{"formula": "tetragonal MgAu7Al2", "sg": "I4/mmm, No. 139", "xc": "r2SCAN", "electrons per atom (filled shells, Au 5d)": 9.7, "band centre from the Fermi level (filled shells, Au 5d) [eV]": -4.97, "electrons per atom (filled shells, Al 3p)": 2.5, "band centre from the Fermi level (filled shells, Al 3p) [eV]": -4.21}
{"formula": "tetragonal Ni9Ga2As", "sg": "P4/mmm, No. 123", "xc": "r2SCAN", "electrons per atom (filled shells, As 4s)": 1.7, "band centre from the Fermi level (filled shells, As 4s) [eV]": -12.59, "electrons per atom (filled shells, As 4p)": 3.7, "band centre from the Fermi level (filled shells, As 4p) [eV]": -5.80}
{"formula": "tetragonal BaMgIrIn2", "sg": "P4/mmm, No. 123", "xc": "r2SCAN", "electrons per atom (filled shells, In 5p)": 2.5, "band centre from the Fermi level (filled shells, In 5p) [eV]": -2.55}
{"formula": "rhombohedral Ba6IrPtAu2", "sg": "R3, No. 146", "xc": "r2SCAN", "electrons per atom (filled shells, Au 5d)": 9.9, "band centre from the Fermi level (filled shells, Au 5d) [eV]": -4.63}
{"formula": "V5W4Rh", "sg": "P4/mmm", "xc": "r2SCAN", "electrons per atom (filled shells, V 3d)": 3.9, "band centre from the Fermi level (filled shells, V 3d) [eV]": -1.95, "electrons per atom (filled shells, W 5d)": 5.1, "band centre from the Fermi level (filled shells, W 5d) [eV]": -2.39, "electrons per atom (filled shells, Rh 4d)": 8.3, "band centre from the Fermi level (filled shells, Rh 4d) [eV]": -3.64}
{"formula": "Hf4GaAlC2", "sg": "P-6m2", "xc": "r2SCAN", "electrons per atom (filled shells, Al 3p)": 2.3, "band centre from the Fermi level (filled shells, Al 3p) [eV]": -2.24, "electrons per atom (filled shells, C 2p)": 3.3, "band centre from the Fermi level (filled shells, C 2p) [eV]": -3.48}
{"formula": "orthorhombic Y3RuIn2", "sg": "Cmmm, No. 65", "xc": "r2SCAN", "electrons per atom (filled shells, In 5p)": 2.3, "band centre from the Fermi level (filled shells, In 5p) [eV]": -2.15}
{"formula": "Y8Si3SeS4", "sg": "R-3m", "xc": "r2SCAN", "electrons per atom (filled shells, Y 4d)": 2.0, "electrons per atom (filled shells, Si 3p)": 3.2, "band centre from the Fermi level (filled shells, Si 3p) [eV]": -1.83, "electrons per atom (filled shells, Se 4p)": 4.6, "band centre from the Fermi level (filled shells, Se 4p) [eV]": -4.70, "electrons per atom (filled shells, S 3p)": 4.7}
{"formula": "orthorhombic K3Gd(BO3)2", "sg": "Pnnm, No. 58", "xc": "r2SCAN", "electrons per atom (filled shells, B 2p)": 1.1, "band centre from the valence band top (filled shells, B 2p) [eV]": -4.15, "electrons per atom (filled shells, O 2p)": 5.0, "band centre from the valence band top (filled shells, O 2p) [eV]": -2.50}
{"formula": "tetragonal La2Au3ZnSn4", "sg": "P-4m2, No. 115", "xc": "r2SCAN", "electrons per atom (filled shells, La 5d)": 2.1, "band centre from the Fermi level (filled shells, La 5d) [eV]": -2.46, "electrons per atom (filled shells, La 4f)": 0.2, "band centre from the Fermi level (filled shells, La 4f) [eV]": -1.56, "electrons per atom (filled shells, Au 5d)": 9.6, "band centre from the Fermi level (filled shells, Au 5d) [eV]": -5.32}
{"formula": "rhombohedral NaSn2(AsO4)3", "sg": "R-3c, No. 167", "xc": "r2SCAN", "electrons per atom (filled shells, As 4p)": 1.2, "band centre from the valence band top (filled shells, As 4p) [eV]": -4.69, "electrons per atom (filled shells, O 2p)": 5.0, "band centre from the valence band top (filled shells, O 2p) [eV]": -2.32}
{"formula": "C12H12AgN5O5S", "sg": "P-1", "xc": "r2SCAN+rVV10", "electrons per atom (filled shells, Ag 4d)": 9.8, "band centre from the valence band top (filled shells, Ag 4d) [eV]": -1.99, "electrons per atom (filled shells, C 2p)": 2.6, "band centre from the valence band top (filled shells, C 2p) [eV]": -5.69, "electrons per atom (filled shells, O 2p)": 4.7, "band centre from the valence band top (filled shells, O 2p) [eV]": -4.11}